formula; space group; system; functional; remark; result; expt.
ordered NiSb0.25P0.25As0.5; Pmm2; m/n superlattice, m = 1, n = 1; PET-OMat-S (machine-learned potential); -; formation enthalpy -0.28 eV atom⁻¹; -
Nb2AsP; Pmn21; 2 + 2 superlattice; GGA-PBEsol; -; formation enthalpy -0.93 eV atom⁻¹; -
ordered RuPtGe0.5Si1.5; Pm; -; MACE-MPA-0 (machine-learned potential); -; formation enthalpy -0.59 eV atom⁻¹; -
TiNbRu4Al2; P4/mmm; 1 + 1 superlattice; PW91; doubtful: the average over energy may be far from the value at the Fermi level itself, and can even change the other way; mean density of states in a window of roughly ±0.4 eV centred on EF 0.388 states/eV per atom; -
ordered In0.5Ga0.5Se0.5S0.5; Pm; m/n superlattice, m = 3, n = 3; r2SCAN meta-GGA; doubtful: the k-points may have missed a band edge, or a crossing of bands; electron band mass 0.30 mₑ; -
intermetallic AgPb; P4/mmm; m/n superlattice, m = 3, n = 3; GGA-PBEsol; -; "mean density of states in a window of roughly ±0.4 eV centred on EF 0.412 states/eV per atom; direction-averaged Drude plasma frequency 6.612 eV; Drude ħω_p (ab-plane component) 7.075 eV; ħω_p,c 5.574 eV; direction-averaged resistivity scaling figure of merit (ρ0λ) 11.90 10⁻¹⁶ Ω m²; in-plane ρ0 × λ (⊥ c) 10.59 10⁻¹⁶ Ω m²"; -
intermetallic Co2Ir2NiCu3; P1; m/n superlattice, m = 2, n = 2; GGA-PBE; -; mean nearest-neighbour (NN) distance of iridium for a coordination number of 12 2.625 Å; -
VS2 (vanadium sulfide); -; isolated sheet; PET-OMat-S (machine-learned potential); doubtful: it includes the strain energy of another functional's geometry; formation enthalpy -0.89 eV atom⁻¹; -
ordered Mg0.5Zn0.5O; P-4m2; m/n superlattice, m = 4, n = 4; rigid-ion Morse (force field); -; average volume per atom 11.9 Å3/atom; -
MoS2 (molybdenum sulfide); -; isolated sheet; DFT-LDA; -; electron affinity (EA) 4.36 eV; -
ordered MoSSe0.75Te0.25; Pm; -; DFT-LDA; doubtful: it includes the strain energy of another functional's geometry; formation enthalpy -0.83 eV atom⁻¹; -
BiSbTe3; -; sheet, two layers, turned 180°, Te over a deeper Te; PBE+D3(BJ); doubtful; valence band maximum below the vacuum level 4.78 eV; -
ordered Hf0.5Ti0.5Si0.5Ge0.5; Pm; -; revTPSS; -; mean density of states in a window of roughly ±0.4 eV centred on EF 0.356 states/eV per atom; -
NaLiMgGeO4; C2/m; m/n superlattice, m = 2, n = 2; SevenNet-0 (machine-learned potential); -; bulk modulus K 98 GPa; -
V3Mn3SnPb; P-6m2; 1 + 1 superlattice; GGA-PBEsol; -; net magnetic moment μ 0.33 μ_B/atom; -
PdCl2 (palladium chloride); C2/c; -; GW (G0W0@PBE); -; theoretical band gap 2.09 eV; -
ordered In0.5Ga0.5Sb0.75P0.25; Cmm2; m/n superlattice, m = 1, n = 1; PET-OMAD-S (machine-learned potential); -; formation enthalpy -0.10 eV atom⁻¹; -
GeSc2Se2Te2; -; isolated sheet; rev-vdW-DF2; doubtful; valence band maximum below the vacuum level 5.44 eV; -
zinc-blende GaP; F-43m; -; HSE06@PBE; -; theoretical band gap 2.28 eV; band gap = 2.3 eV (zincblende, 300 K)
cinnabar HgTe; -; -; GGA-PBE; -; "lattice parameter a 4.740 Å; unit cell dimension c 10.41 Å; ρ_calc 8.075 g/cc; avg. NN distance rNN 2.744 Å; mean nearest-neighbour (NN) distance of mercury for a coordination number of 2 2.744 Å"; HgTe (coloradoite, F-43m): density = 8.09 g/cm³ (given as specific gravity of mineral)
ZrAsBr; -; isolated sheet, 180°-twisted bilayer, As-on-Br stacking; HSE06@PBE; -; theoretical band gap 1.85 eV; -
Cs2MgCdBr6; P-3m1; 1 + 1 superlattice; PET-MAD-S 1.6+D3(BJ) (machine-learned potential); -; bulk modulus K 16 GPa; -
MnNiAs (manganese nickel arsenide); Pmm2; -; GGA-PBE; doubtful: it includes the strain energy of another functional's geometry; formation enthalpy -0.11 eV atom⁻¹; -
Sn2Ge2SSeTe2; Pm; 4 + 4 superlattice; DFT-LDA; -; formation enthalpy -0.20 eV atom⁻¹; -
CeYCu4Si2Ge2; P4mm; m/n superlattice, m = 1, n = 1; GGA-PBE; -; "ρ_calc 6.789 g/cc; avg. NN distance rNN 2.538 Å; lattice parameter a 4.071 Å; unit cell dimension c 10.10 Å; mean nearest-neighbour (NN) distance of cerium for a coordination number of 16 3.194 Å; mean nearest-neighbour (NN) distance of yttrium for a coordination number of 16 3.173 Å"; -
WMoCo3Ni3; P-6m2; 1 + 1 superlattice; GGA-PBE; -; "ρ_calc 11.22 g/cc; avg. NN distance rNN 2.515 Å; lattice parameter a 5.101 Å; unit cell dimension c 4.153 Å; mean nearest-neighbour (NN) distance of cobalt for a coordination number of 12 2.546 Å; mean nearest-neighbour (NN) distance of nickel for a coordination number of 12 2.545 Å"; -
intermetallic Ag2In5Sn; P4mm; -; r2SCAN meta-GGA; -; mean density of states in a window of roughly ±0.4 eV centred on EF 0.373 states/eV per atom; -
Ta2NbVC4 (tantalum niobium vanadium carbide); P-6m2; m/n superlattice, m = 2, n = 2; GGA-PBE; -; average volume per atom 11.1 Å3/atom; -
ZrSnHf2O8 (zirconium tin hafnium oxide); Cmmm; m/n superlattice, m = 1, n = 1; GGA-PBE; -; "ρ_calc 7.517 g/cc; avg. NN distance rNN 2.097 Å; lattice parameter a 6.869 Å; length of lattice vector b 6.899 Å; unit cell dimension c 6.479 Å; mean nearest-neighbour (NN) distance of tin for a coordination number of 6 2.101 Å"; -
Zr2PdPtSi4 (zirconium palladium platinum silicide); Pm; m/n superlattice, m = 1, n = 1; GGA-PBEsol; -; average volume per atom 15.4 Å3/atom; -
omeiite (OsAs2); -; -; GGA-PBEsol; doubtful; electron band mass 0.30 mₑ; -
2H-CuInO2; -; -; RPBE+D3; doubtful: it includes the strain energy of another functional's geometry; formation enthalpy -1.08 eV atom⁻¹; -